First-principles data

oxidation of the Ge–Ge bond in the germanium cluster model Ge(OH)2F–GeH3 by peracetic acid in aqueous solution, 3 further explicit waters, etchant at 1 mol/L, a second alternative to the lowest path found, multistep oxidation
functional: r2SCAN-D4/SMD//B3LYP-D4
remark: this method missed its lab check; ωB97M-V's barriers for Ge and SiGe are far above those from measured etch rates
Gibbs energy barrier at 25 °C (largest rise from the reactants or any minimum reached first): 50.7 kJ/mol

In(CH3)3 + GeH4 → InH(CH3)2 + GeH3CH3 (gas-phase ligand exchange)
functional: ωB97M-V//ωB97X-D3(BJ)
Eckart tunneling factor at the highest transition state (100 °C): 1.1
Eckart tunneling factor at the highest transition state (200 °C): 1.1
Eckart tunneling factor at the highest transition state (300 °C): 1.1
Eckart tunneling factor at the highest transition state (400 °C): 1

pristine ruthenium (0001) substrate, C atom (bonded to N and 3 C; C-N 1.50 Å, C-C 1.52 to 1.53 Å) of intact adsorbed Mo(NtBu)2(NMe2)2, coverage 0.63 per nm²
functional: r2SCAN+rVV10
remark: partly dissociated, with a bond stretched by over 18%
height above the adsorbate-free surface's top heavy atom: 3.0 Å

pristine (111) facet of Au, ordered monolayer of the amine C10H6F17N (R-NH2 → RNH2*, R = 1H,1H,2H,2H-perfluorodecyl), 3.43 molecules per nm², 1 per cell
functional: r2SCAN+rVV10 on rev-vdW-DF2 geometries
remark: this kind of calculation missed its lab check; such changes were mostly too negative; without the herringbone reconstruction
change in work function on coating: -0.94 eV

α-cristobalite SiO2(101) with 4.9 single silanols per nm², band of the C-C stretch of CH bonded to two C (mixed with the bend of CH bonded to two C; the highest in wavenumber of 4 such; 2 modes per cell) at the reacting site after the step O-H* + SiPh(OMe)3 → O-SiPh(OMe)2* + MeOH, 1.6 nm² cell
functional: r2SCAN+rVV10
remark: the product may have lower forms
share of the named motion in the band: 72 %

near-interface Si dangling bond (two O and one Ge back-bonds) at SiO2/Ge(001), 1.1 Å into the amorphous SiO2 from interface 2, total charge 0, reaction: Si• + NH3 → Si-NH2 + H
functional: r2SCAN+rVV10 + transition-state theory with a kT/h prefactor
remark: one path at one site in one model; the bonds that change differ from those named; the released atom ends up bonded, not free; the products have a lower arrangement; not checked against measurements
log10 of the zero-point-corrected reverse rate per second (at 125 °C): 9.9
log10 of the zero-point-corrected reverse rate per second (at 400 °C): 11.4

rhodium (space group Fm-3m, No. 225), titanium atoms randomly occupying rhodium lattice sites, 12.0 per 100 lattice sites
functional: r2SCAN on PBEsol geometries
rough share of the projected density of states at the Fermi level (on Rh): 94 %
rough share of the projected density of states at the Fermi level (on Ti): 6 %

dissociation step *Mo(CH2CHCHCH2)(CH2CHCCH2) → *Mo(CH2CHCHCH2) + *CH2CHCCH2 on the (110) facet of Mo
functional: harmonic transition-state theory on rev-vdW-DF2
remark: this method missed its lab check on barriers
log10 of the forward rate constant in s⁻¹ (200 °C): 5.9
log10 of the forward rate constant in s⁻¹ (300 °C): 7.2
log10 of the forward rate constant in s⁻¹ (400 °C): 8.2
log10 of the backward rate constant in s⁻¹ (300 °C, per site at unit coverages): 3.8

titanium disilicide (space group Cmcm, No. 63), freestanding nanowire (growth direction [001], diameter 0.95 nm), 18 atoms per repeat, as Ti6Si12
functional: RPBE on rescaled r2SCAN geometries
remark: this method missed its lab check on elements' work functions
work function: 4.13 eV

h-boron nitride, Mg substitutional on B, at the measured lattice, charge 0, spin 1/2, about C1 symmetry
functional: DD-PBE0 on HSE06 geometries
net spin on all the B atoms: 0.02 electrons
net spin on all the Mg atoms: 0.00 electrons
net spin on all the N atoms: 0.98 electrons

N3Ta4 (space group I4/mmm, No. 139), diffusion of interstitial C, on the way C takes a site of N and pushes that atom out, in the fastest direction, within the (001) plane, under 1 bar each of CH4 and H2, as if the solution stayed dilute and no compound formed
functional: r2SCAN + harmonic transition-state theory
remark: not checked against measurements; a lower path may have been missed; beyond the dilute limit, so only a formal value
log10 of the permeability in atoms/(m s) (400 °C): -7.9
log10 of the permeability in atoms/(m s) (800 °C): 5.7

a-Ga-Zn-O (cation ratio Ga:Zn = 1:1), Zn atom (bonded to 4 O; 3.30 Å from the defect) at an O vacancy with one H 3.9 Å away (charge -1; as H on metal; the missing O was bonded to 3 Ga; the metals nearest to the vacant site are Ga at 1.3 Å, Ga at 1.5 Å, Zn at 1.8 Å, Zn at 3.2 Å and Zn at 3.3 Å)
functional: DFT-r2SCAN
remark: not checked against measurements; a learned potential made the glass; metals trap two of the electrons; without the cell's charged background, about 0.2 eV higher per unit of positive charge; with the core hole its sign may differ
initial-state Zn 1s binding-energy shift (relative to its element's mean in the defect-free film): -0.64 eV
initial-state Zn 1s binding-energy shift (relative to the same atom without the defect): -0.48 eV

Ti substituting for Ga, with H added, near the a-HfO2/a-InGaZnO4 interface, 2.9 Å into the amorphous InGaZnO4 from interface 1
functional: DFT-HSE06
remark: one site in one model
net spin moment (charge state +2): 0.00 μB

a-Ga-Zn-O (cation ratio Ga:Zn = 5:1), O atom (bonded to 2 Ga and 1 Zn at 1.84 to 1.96 Å), defect-free, quenched sample 7
functional: LAK on r2SCAN geometries
remark: such values missed their lab check; a learned potential made the glass
quadrupole coupling C_Q of ¹⁷O: 4.47 MHz

Ge(110) with one F on each top Ge atom, etch step F(g) → F (on the site's own Ge), with the surface's Ge-Ge parted (the first reaction of F• near the Ge-Ge back bond of (*Ge)(*GeF)GeF2; once the site has reacted with 1 F2), 1.36 nm² cell
functional: r2SCAN+rVV10
length of the new Ge-F bond in the product: 1.72 Å

aluminum nitride (space group P63mc, No. 186), ordered alloy formed by replacing 1 out of every 8 N atoms with Bi, wurtzite structure, neutral Al8N7Bi cell of symmetry P3m1, in tension along [0001], other stresses relaxed
functional: DFT-PBEsol
true tensile stress (at 10% tensile strain): 19.9 GPa

hexagonal lanthanum oxide (space group P-3m1, No. 164), Si substitutional on La next to a vacant O site, charge 0, spin 1/2, on the O site with 4 La at a mean 2.39 Å, about Cs symmetry, nucleus: La with 6 O at 2.38 to 2.76 Å, with the most spin, mean of 2 alike
functional: r2SCAN on HSE06 geometries
remark: this charge is never the stable one
net spin on the atom (in its Voronoi cell): 0.187 electrons

wurtzite gallium nitride, Pb substitutional on Ga, charge -1, no free-carrier scattering, 1e20 defects/cm³, averaged over directions
functional: PBEsol (partly with r2SCAN force constants) + T-matrix and Boltzmann transport
remark: the same calculation in r2SCAN missed its lab check on dopants that give free carriers; the defect's scattering is probably a little low
lattice thermal conductivity at 300 K (free paths limited by boundaries to 20 nm): 14.9 W/(m K)
lattice thermal conductivity at 300 K (free paths limited by boundaries to 100 nm): 29.8 W/(m K)
lattice thermal conductivity at 300 K (free paths limited by boundaries to 1000 nm): 46.0 W/(m K)

B2H6 adsorbed on hydroxylated wurtzite ZnO(0001) with 5.6 bridging OH per nm², coverage 0.92 per nm², intact
functional: RPBE-D3//r2SCAN+rVV10
remark: not checked against measurements; the slab has an unscreened polarization field; at best metastable, as a reacted form is lower in r2SCAN+rVV10
adsorption energy (negative if bound): -0.46 eV

amorphous In-Ga-Zn oxide (In:Ga:Zn = 2:1:3), In atom (bonded to 6 O; 3.69 Å from the defect) at an O vacancy holding one H (charge -1; as H on metal; the missing O was bonded to 2 In and 1 Ga; nearest metals Ga at 2.0 Å, In at 2.4 Å, In at 2.4 Å, Zn at 3.1 Å and Ga at 3.1 Å)
functional: HSE06 on r2SCAN geometries
remark: such values missed their lab check, which had only other elements; a learned potential made the glass; it may ionize in a larger cell; metals trap two of the electrons, and in HSE06 such forms are almost never as stable as charge +1; includes a lasting rearrangement of the glass
quadrupole coupling C_Q of ¹¹⁵In: 171 MHz

single Pb adatom on monolayer WSe2
functional: rev-vdW-DF2
remark: the same calculation in r2SCAN+rVV10 missed its lab check on barriers
hopping diffusion barrier in the easiest direction: 0.202 eV

Cl substituting for Si at the coincidence interface of B20 CoSi(001) with two sheets of graphene, one solute atom per 0.77 nm², matched at 4:15 surface cells, rotated by 15°, graphene strained by 0.8% and -3%
functional: RPBE+D4
remark: not checked against measurements; an idealized interface, with no sites tried inside the graphene; the interface was relaxed in a higher electronic state; the solute relaxes over 1 Å off that site
segregation energy from a substitutional site in bulk CoSi (negative if bound) (most stable site): -4.35 eV

gaseous VH(vinyl)3⁻, triplet, rearranged, anion of: hydridotrivinylvanadium
functional: ωB97X-D3(BJ)
shortest V-H distance: 1.727 Å
shortest V-C distance: 2.086 Å

AlCl* on Al/Rh-terminated RhAl(110) with 4.9 AlCl/nm² preadsorbed, 1.01 nm² cell
functional: rev-vdW-DF2
remark: this method missed its lab check on clean surfaces
adsorption energy (negative if bound): -2.90 eV
change in adsorption energy from the clean surface (positive if weaker): 0.13 eV